First-principles data

Crystal; Method; Result
oxygen on a monolayer of Tc on W on Mo(110) at +6% strain; PET-MAD (a learned potential); "adsorption energy of atomic oxygen at 1/4 monolayer coverage -4.44 eV; ΔE_ads(O, 1/4 → 1/2 ML) -4.08 eV; differential adsorption energy of oxygen on going from 1/2 to 1 monolayer -3.66 eV; O–surface stretching frequency at 1/4 ML 351 cm⁻¹"
O_ads on Ru(0001) covered with one monolayer of Be (strain = -4.5%); PET-MAD (a learned potential); "adsorption energy of atomic oxygen at 1/4 monolayer coverage -6.02 eV; ΔE_ads(O, 1/4 → 1/2 ML) -5.58 eV; differential adsorption energy of oxygen on going from 1/2 to 1 monolayer -6.52 eV; O–surface stretching frequency at 1/4 ML 537 cm⁻¹"
oxygen on Be(0001) at -5% strain; PET-MAD (a learned potential); "adsorption energy of atomic oxygen at 1/4 monolayer coverage -4.19 eV; ΔE_ads(O, 1/4 → 1/2 ML) -3.51 eV; differential adsorption energy of oxygen on going from 1/2 to 1 monolayer -0.527 eV; O–surface stretching frequency at 1/4 ML 554 cm⁻¹"
chemisorbed oxygen on Ti(0001) with +3% lattice strain; PET-MAD (a learned potential); "adsorption energy of atomic oxygen at 1/4 monolayer coverage -7.34 eV; ΔE_ads(O, 1/4 → 1/2 ML) -7.19 eV; differential adsorption energy of oxygen on going from 1/2 to 1 monolayer -6.36 eV; O–surface stretching frequency at 1/4 ML 490 cm⁻¹"
O-covered Ni–Cu–Ni(111) surface; the mean of r²SCAN and BEEF-vdW; "adsorption energy of atomic oxygen at 1/4 monolayer coverage -2.59 eV; ΔE_ads(O, 1/4 → 1/2 ML) -1.39 eV; differential adsorption energy of oxygen on going from 1/2 to 1 monolayer 0.169 eV; Φ(1/4 ML) − Φ(clean) 0.67 eV; O–surface stretching frequency at 1/4 ML 513 cm⁻¹; ΔE_swap of the top two layers with O adsorbed 0.40 eV atom⁻¹"
chemisorbed oxygen on Co(0001) with +3% lattice strain; r²SCAN (our DFT code); "adsorption energy of atomic oxygen at 1/4 monolayer coverage -2.94 eV; ΔE_ads(O, 1/4 → 1/2 ML) -2.28 eV; differential adsorption energy of oxygen on going from 1/2 to 1 monolayer -1.45 eV; O–surface stretching frequency at 1/4 ML 460 cm⁻¹"
O* on the Ag(111)-supported Al monolayer; BEEF-vdW (VASP); "adsorption energy of atomic oxygen at 1/4 monolayer coverage -3.99 eV; ΔE_ads(O, 1/4 → 1/2 ML) -4.86 eV; Φ(1/4 ML) − Φ(clean) 0.13 eV; O–surface stretching frequency at 1/4 ML 376 cm⁻¹"
oxygen on Re(0001); HSE06 (VASP, free layers: 2, layers: 4); "adsorption energy of atomic oxygen at 1/4 monolayer coverage -3.62 eV; ΔE_ads(O, 1/4 → 1/2 ML) -3.48 eV; differential adsorption energy of oxygen on going from 1/2 to 1 monolayer -2.94 eV; Φ(1/4 ML) − Φ(clean) 0.011 eV"
chemisorbed O on 1 ML of Mo on W-covered Nb(110) strained by +2%; PET-MAD (a learned potential); "adsorption energy of atomic oxygen at 1/4 monolayer coverage -4.95 eV; ΔE_ads(O, 1/4 → 1/2 ML) -4.85 eV; differential adsorption energy of oxygen on going from 1/2 to 1 monolayer -4.29 eV; O–surface stretching frequency at 1/4 ML 455 cm⁻¹"
O* on the Os(0001)-supported Ir monolayer; PET-MAD (a learned potential); "adsorption energy of atomic oxygen at 1/4 monolayer coverage -2.56 eV; ΔE_ads(O, 1/4 → 1/2 ML) -2.09 eV; differential adsorption energy of oxygen on going from 1/2 to 1 monolayer -0.644 eV; O–surface stretching frequency at 1/4 ML 462 cm⁻¹"
chemisorbed oxygen on Cu(111) with +9% lattice strain; the mean of r²SCAN and BEEF-vdW; "adsorption energy of atomic oxygen at 1/4 monolayer coverage -2.02 eV; ΔE_ads(O, 1/4 → 1/2 ML) -0.966 eV; differential adsorption energy of oxygen on going from 1/2 to 1 monolayer 0.432 eV; Φ(1/4 ML) − Φ(clean) 0.90 eV; ΔE_swap of the top two layers with O adsorbed 0.00 eV atom⁻¹"
oxygen on a monolayer of Nb on W on Nb(110) at +6% strain; PET-MAD (a learned potential); "adsorption energy of atomic oxygen at 1/4 monolayer coverage -5.78 eV; ΔE_ads(O, 1/4 → 1/2 ML) -5.65 eV; differential adsorption energy of oxygen on going from 1/2 to 1 monolayer -5.03 eV; O–surface stretching frequency at 1/4 ML 459 cm⁻¹"